TaC in Fm-3m, dissolved Au, rich limits set by the pure elements or spontaneous vacancies, ignoring other compounds | optB86b-vdW on r2SCAN geometries (remark: the same calculation in r2SCAN missed its lab check) | equilibrium activation energy for diffusion by the C vacancy mechanism, relative to its most stable site (Ta-rich limit) 3.39 eV | Q (V_C mechanism, equilibrium, C-rich, from the most stable site) 3.99 eV